AgHF2 (R-3m) / r²SCAN+D4 / heat of formation: -1.40 eV atom⁻¹
MgSnAs2 (P3m1) / PBE / heat of formation: -0.26 eV atom⁻¹
RuCoAl (I4mm) / PBEsol (remark: doubtful: it includes the strain energy of another functional's geometry) / heat of formation: -0.25 eV atom⁻¹
NbW2GeSi5 (Cm) / rev-vdW-DF2 / heat of formation: -0.23 eV atom⁻¹
GdCo4Sn4Ge2 (Fmm2) / PBE+U / heat of formation: -0.28 eV atom⁻¹
GaB3N2P2 (Pmm2) / PET-OMat-S (machine-learned potential) (remark: doubtful: it includes the strain energy of another functional's geometry) / heat of formation: -0.06 eV atom⁻¹
LaYV2O6 (P4/mmm) / PBEsol (remark: doubtful: it includes the strain energy of another functional's geometry) / heat of formation: -3.08 eV atom⁻¹
Al3PAs2 (Imm2) / PET-OMat-S (machine-learned potential) / heat of formation: -0.53 eV atom⁻¹
TaNbCN (R3m) / PBE (remark: doubtful: it includes the strain energy of another functional's geometry) / heat of formation: -0.83 eV atom⁻¹
TaNbN2 (P-6m2), P-6m2-type order, 62% pairs of dissimilar atoms / r2SCAN (remark: doubtful: it includes the strain energy of another functional's geometry) / heat of formation: -1.37 eV atom⁻¹
SnZnSSe (R3m) / PBEsol / heat of formation: -0.44 eV atom⁻¹
NaScZr2O6 (I-42m) / SevenNet-l3i5 (machine-learned potential) / heat of formation: -2.97 eV atom⁻¹